Calculated properties

crystal, method, shortest interfacial contact distance [Å], interfacial dipole [eV]
Mo₂N(101) on a c-BN(110) substrate, r²SCAN+rVV10, 1.99, -0.915